First-principles data

Compound, Space group, System, Method, Remark, Result
gaseous NHtBu, -, name: tert-butylaminyl radical, binary-encounter-Bethe (BEB) theory on Hartree-Fock orbitals with an ωB97M-V threshold, not checked against measurements; its ionization threshold is unsure, electron-impact total ionization cross section (TICS) at 12 eV 0.173 Å²
the gas-phase ion-pair formation e⁻ + CoCp(CO)(py) → Co(CO)(py)⁺ + Cp⁻ + e⁻, -, py: pyridine, ωB97M-V//ωB97X-D3(BJ), not checked against measurements; the double hybrid and the other functionals disagree; a ground state's spin is unsure, thermodynamic threshold (T = 0 K) 6.50 eV
amorphous In-Zn-O with In:Zn = 5:1, -, "In atom (bonded to 6 O at 2.16 to 2.32 Å), defect-free, melt-quenched sample 7", r2SCAN with semicore states, "such values missed their lab check, which had only other elements; a learned potential made the glass", ¹¹⁵In NQCC (C_Q) -150 MHz
a free-standing (111) film of 6 cation layers cut from monoclinic (P21/c) HfO2, -, "bare, doped with 1 Al for Hf and 1 interstitial H per 49 Å² cell, dopants in the outermost cation layer", one-shot HSE06 on r2SCAN+rVV10 orbitals and geometries, the same calculation in r2SCAN+rVV10 missed its lab check, segregation energy relative to the film center (negative = favorable) -1.127 eV per Al
the gas-phase ion-pair formation e⁻ + GaCl2(hmds) → GaCl2⁻ + hmds⁺ (rearranged) + e⁻, -, hmds: bis(trimethylsilyl)amido, PBE0-D3(BJ)//ωB97X-D3(BJ), not checked against measurements, thermodynamic threshold (T = 0 K) 6.46 eV
reaction HCOOH* → HCO* + OH* on Ru(0001) precovered with 1.3 cod per nm², -, "1.59 nm² cell, cod: 1,5-cyclooctadiene", optB88-vdW//rev-vdW-DF2, the same calculation in rev-vdW-DF2 missed its lab check on clean surfaces' barriers; any barrier to entering the layer is left out, "E_a,app (from the gas-phase reactant) -0.56 eV"
a shorted capacitor of wurtzite Al0.75Y0.25N (0001) between Ni(111) electrodes, -, "8 cation planes thick, ordered alloy with zigzag chains of the rarer cation, fcc Ni strained to fit the film, abrupt single-domain model, at the interface that the polarization points toward", r2SCAN+rVV10, not checked against measurements, distance between the film's outermost cation plane and the first electrode plane 2.27 Å; corrugation of the electrode plane nearest the film 0.53 Å; electrode Bader charge (half nearest the interface) -5.01 e/nm²; mean magnetic moment in the electrode's first plane 0.60 μB; mean Bader charge q_Bader of the film's outermost N -2.23 e; maximum protrusion of film nitrogen beyond the film's outermost cations -0.15 Å
β-Si₃N₄, P6₃/m, "arsenic substitutional on silicon, q = -3, As relaxed off-site to a vacancy–interstitial-like geometry, no electron–phonon scattering, defect density 1e20 cm⁻³, isotropic average", PBEsol (partly with r2SCAN force constants) + T-matrix and Boltzmann transport, the same calculation in r2SCAN missed its lab check on dopants that give free carriers; the defect's scattering is probably a little low; this method makes the pure crystal's conductivity far too high, added lattice thermal resistivity Δ(1/κ_L) at 300 K 14 m K/kW